DFT results

| formula | symmetry | measured | functional | remark | formation energy from the elements [eV/atom] |
|---|---|---|---|---|---|
| monoclinic Zr2P2O | C2/m, #12 | - | GGA-PBEsol | - | -1.7 |
| rhombohedral GaAl6Sb3As4 | R3m, #160 | - | SevenNet-l3i5 (machine-learned potential) | - | -0.3 |
| rhombohedral potassium bifluoride (KHF2) | R-3m, #166 | KHF2 (tetragonal, I4/mcm): formation enthalpy -920.1 kJ/mol, or -2.384 eV/atom (298 K) | HSE | doubtful: it includes the strain energy of another functional's geometry | -2.4 |
| tetragonal GaAlCo4Fe2C2 | I4/mmm, #139 | - | MACE-MPA-0 (machine-learned potential) | - | -0.2 |
| tetragonal PtZr2Si2 | P4/mbm, #127 | - | rSCAN | - | -1.1 |
| WRuSi2 | P-6m2 | - | PET-OMAD-S (machine-learned potential) | - | -0.3 |
| orthorhombic Sn2PbSrO6 | Imm2, #44 | - | r²SCAN | - | -2.1 |
| tetragonal AgH2N | P-421m, #113 | - | HSE06+D3(BJ) | - | 0.2 |